First-principles data

NaLi7O4 (space group R-3m) | MACE-MPA-0 (machine-learned potential) | atomic volume 13.7 Å3/atom
In4TeSeS2 (space group P3m1), +1.5% biaxial strain in the (0001) plane | PET-MAD-S 1.6+D3(BJ) (machine-learned potential) | strain-induced change in total energy 3.182 meV/atom | mean in-plane normal stress in the tension-positive convention 1.137 GPa
O4ScTa (space group Cmmm), lattice fixed to that of AlTaO4 | GGA-PBEsol | lowest optical-branch frequency at the BZ center (negative for an imaginary mode) -150.3 1/cm | direction-averaged optical dielectric constant 5.384 | polarization-averaged long-wavelength refractive index 2.320
GeSi5N8 (space group Pm), +2.4% biaxial strain in the (010) plane, other dimensions held | HSE06@PBE | calculated band gap 5.33 eV
GaAlPAs (space group P3m1), +1% biaxial strain in the (0001) plane | GW (G0W0 from PBE) | calculated smallest direct gap 1.769 eV
cubic AsB (space group F-43m), (001)-plane biaxial strain: +0.5% | GGA-PBE | strain-induced change in total energy 0.627 meV/atom | mean in-plane normal stress in the tension-positive convention 1.470 GPa
KTcO4 (space group I41/a), at 3 GPa | GGA-PBEsol | hole effective mass m_h* harmonically averaged over directions 3.736 m₀
Cd2HgS2Se (space group P3m1), (0001)-plane biaxial strain: +1.6% | Stillinger-Weber (force field) | lowest optical-branch frequency at the BZ center (negative for an imaginary mode) 54.61 1/cm
NiRb2Te2 (space group Immm) | GGA-PBE | formation energy per atom -0.65 eV/atom
Nb2Ru7Ta5 (space group P4/mmm) | MACE-MPA-0 (machine-learned potential) | lowest optical-branch frequency at the BZ center (negative for an imaginary mode) 20.15 1/cm
ordered K0.5Na0.5LiSe (space group P4mm), (001)-plane biaxial strain: -2% | PET-OMat-S (machine-learned potential) | atomic volume 22.8 Å3/atom
Mg6SeTe5 (space group P3m1) | DFT-LDA (remark: doubtful: it includes the strain energy of another functional's geometry) | formation energy per atom -0.89 eV/atom